First-principles data

When the point defect Mo(Al) in corundum (alumina) (charge -1, spin 1, about C3 symmetry, nucleus: O with 3 Al at 1.80 to 2.00 Å and 1 Mo at 2.12 Å, 2.12 Å from the atom with the most spin, mean of 3 alike) is calculated with r²SCAN on HSE06 geometries (remark: in a test radical the isotropic part was over 25% off the all-electron value), the ¹⁷O Fermi contact term is -0.43 MHz and the A_dip(¹⁷O) (A∥ = A_iso + 2A_dip) is -1.68 MHz.

We ran HSE06 on the C(O)–Ta(Hf) pair in m-hafnium oxide (charge +2, spin 1/2, on the O site with 3 Hf at a mean 2.08 Å, about C1 symmetry, nucleus: O with 1 C at 1.44 Å, 1 Ta at 2.19 Å and 2 Hf at 2.22 to 2.23 Å, 1.44 Å from the atom with the most spin) and found that its ¹⁷O Fermi contact term is -10.1 MHz, its A_dip(¹⁷O) (A∥ = A_iso + 2A_dip) is -11.9 MHz, its ¹⁷O CQ is -6.85 MHz, its EFG asymmetry parameter η is 0.22, its atomic spin population (Voronoi partitioning) is 0.072 electrons and its atomic s spin population ρs (PAW sphere) is 0.001 electrons.

We ran DD-PBE0 on HSE06 geometries on the Ge(Zr)–F(i) pair in monoclinic zirconia (charge 0, spin 1/2, about C1 symmetry, nucleus: O with 3 Zr at 2.06 to 2.14 Å, 2.49 Å from the atom with the most spin) (remark: a lower, rearranged state exists) and found that its ¹⁷O Fermi contact term is -6.53 MHz, its A_dip(¹⁷O) (A∥ = A_iso + 2A_dip) is -6.42 MHz, its ¹⁷O CQ is -1.04 MHz and its atomic spin population (Voronoi partitioning) is 0.035 electrons.

We ran DD-PBE0 on HSE06 geometries on C on O's site next to Li on Ga's site in beta-Ga2O3 (space group C2/m) (charge +1, spin 1/2, on the Ga site with 6 O at a mean 2.00 Å and the O site with 4 Ga at a mean 2.01 Å, about Cs symmetry, nucleus: O with 4 Ga at 1.85 to 2.09 Å, 3.87 Å from the atom with the most spin, mean of 2 alike) (remark: this charge is never the stable one) and found that its ¹⁷O Fermi contact term is -4.29 MHz, its A_dip(¹⁷O) (A∥ = A_iso + 2A_dip) is -0.97 MHz, its ¹⁷O CQ is -2.81 MHz and its atomic spin population (Voronoi partitioning) is 0.005 electrons.